Simulation summary

With r2SCAN+rVV10, we obtain for C15H8N2OS (space group P2_1) a formation energy per atom of 0.03 eV/atom.

Calculations on Ba4TeS3 (space group Cmmm) with r2SCAN+rVV10 yield a formation energy per atom of -2.32 eV/atom.

With r2SCAN meta-GGA, we obtain for Ta6Nb3Zn (space group P21/m) a formation energy per atom of 0.01 eV/atom.

With r2SCAN meta-GGA, we obtain for Ta2MnCo (space group Fm-3m) a formation energy per atom of -0.14 eV/atom.

With r2SCAN+rVV10, we obtain for PtC4N2H16Cl6 (space group Immm) a formation energy per atom of -0.46 eV/atom.

Calculations on C18H30Ni2O24Zn (space group C2) with r2SCAN+U+rVV10 yield a formation energy per atom of -0.88 eV/atom.

With r2SCAN meta-GGA, we obtain for BaNb2O6 (space group C2/m) a formation energy per atom of -3.08 eV/atom.

With r2SCAN+rVV10, we obtain for perfluoropentacene (C22F14) (space group P21/c) a formation energy per atom of -0.69 eV/atom.

Calculations on PtPS (space group Pbcn) with r2SCAN+rVV10 yield a formation energy per atom of -0.61 eV/atom.

Calculations on Ba5PbS6 (space group C2/m) with r2SCAN+rVV10 yield a formation energy per atom of -2.15 eV/atom.

With r2SCAN+rVV10, we obtain for Ca2SnBi4 (space group I4/mmm) a formation energy per atom of -0.47 eV/atom.

Calculations on C16H14NPS2 (space group Pc) with r2SCAN+rVV10 yield a formation energy per atom of 0.03 eV/atom.